Computed values

Na<sub>2</sub>LiN<sub>3</sub>O<sub>6</sub> (010) (Imm2), 15.4 Å thick by PBE+D4 -> electron affinity χ 2.8 eV
ZnSnAsSb (R3m), (11-20) surface, 6.4 Å film by PW91 (remark: doubtful) -> electronic DOS in a window of about ±0.2 eV centered on the Fermi energy 0.269 states/eV per atom
1T-PtS2 (P-3m1), sheet, 2 layers by PBE -> electron affinity χ 4.7 eV
Ga<sub>2</sub>Al<sub>3</sub>As<sub>4</sub>Sb (11-20) (R3m), 4.1 Å thick by PBE -> electron affinity χ 3.7 eV
YSc<sub>4</sub>N<sub>5</sub> (100) (C2/m), 18.8 Å thick by r²SCAN+SOC (remark: doubtful: it includes the strain energy of another functional's geometry) -> surface energy σ 3.1 J m⁻²
GaAl<sub>2</sub>As<sub>3</sub> (11-20) (P3m1), 4.0 Å thick by HSE06@PBE -> calculated E<sub>g</sub>^dir 2.628 eV
Hf<sub>2</sub>Ni<sub>3</sub>Si<sub>4</sub> (Cmce) by PET-OMat-S (machine-learned potential) -> volume per atom 14 Å^3/atom
CrSi<sub>2</sub> (110) (I4/mmm), 10.8 Å thick by PBEsol (remark: doubtful) -> mean distance to the closest neighbouring atom 2.419 Å, distance between the top and bottom atomic planes of the slab 8.680 Å, separation of the closest pair of atoms 2.379 Å
LaCu<sub>2</sub>Pt<sub>3</sub> (Cmmm) by RPBE (remark: doubtful: it includes the strain energy of another functional's geometry) -> formation energy from the elements -0.6 eV per atom
TiW (Cmmm), neutral Ti vacancy, 32-atom cell, W-rich by PET-MAD-S 1.6 (machine-learned potential) -> energy of formation 2.9 eV
Li<sub>2</sub>HfF<sub>6</sub> (10-10) (P-31m), 4.3 Å thick by HSE06@PBE -> calculated energy band gap 9.4 eV
HfTiSi<sub>4</sub> (110) (F222), 8.5 Å thick by PBE -> electronic DOS in a window of about ±0.2 eV centered on the Fermi energy 0.632 states/eV per atom
WMoSi<sub>4</sub>, (100) surface slab, ~8 Å thick ({001} of the parent tetragonal lattice), outermost Si replaced by Al by PBEsol -> electronic DOS in a window of about ±0.2 eV centered on the Fermi energy 0.744 states/eV per atom
Sr<sub>2</sub>GaTaO<sub>6</sub> (I4/m), neutral oxygen vacancy (V<sub>O</sub>) (6-fold site), periodic cell with 30 atoms by PBEsol -> average nearest-neighbor outward relaxation at the defect site -0.230 Å, greatest distance moved by any host atom 0.489 Å
MgCdZn4O6 (R3), neutral Cu interstitial, 24-atom cell, from the pure elements by LDA -> energy of formation 3.5 eV
BiSb3Se2Te4 (P1) by LDA (remark: doubtful: the k-points may have missed a band edge, or a crossing of bands) -> calculated widest gap in the density of states around E<sub>F</sub> 0.234 eV, calculated ε(lowest unoccupied) − ε(highest occupied) 0.234 eV